According to DFT-HSE06, cobalt substituting for zinc (Co_{Zn}) in rhombohedral indium gallium zinc oxide (space group R3m, No. 160) (ordered approximant, q = +1 defect with 4 unpaired e⁻) (remark: its small supercell probably lowers the symmetry) has a distance from Co to O (the 4th nearest O) of 1.95 Å, a stretching force constant between Co and O (the 4th nearest O) of 4.5 eV/Å², a distance from Co to O (the 5th nearest O) of 2.33 Å and a stretching force constant between Co and O (the 5th nearest O) of -1.5 eV/Å².